Simulation summary

1. α-cristobalite SiO2(101) with an F coverage of 4.9 nm⁻², ligand transfer F* + AlCl(CH3)2 → Cl* + AlF(CH3)2, which hands Cl to a top Si atom (originally bonded to 3 O and 1 F), simulation cell with a 1.63 nm² cross-section parallel to the surface: r2SCAN+rVV10 (remark: this method missed its lab check on barriers; a higher saddle may lie on the way; the saddle covers only part of the step) activation barrier (from the adsorbed state) 0.74 eV, transition-state energy (relative to the separated reactants) 0.14 eV, overall barrier (largest rise from any state to a later one, desorption included) 0.91 eV
2. otherwise Cl-covered Si(001)-2×1, reaction SiH3Cl(g) → SiH3* + Cl* (dissociative adsorption) at the two atoms of one dimer (bare Si and bare Si), 2.36 nm² cell: HSE06-D3(BJ)//r2SCAN+rVV10 (remark: r2SCAN+rVV10 missed its lab check on barriers) activation barrier (from the adsorbed state) 0.19 eV, transition-state energy (relative to the separated reactants) -0.63 eV, reverse barrier 1.92 eV